PET-OMat-S (machine-learned potential) gives ordered Sn0.5Ge0.125Si0.375 (space group #8) an average volume per atom of 28 Å³/atom.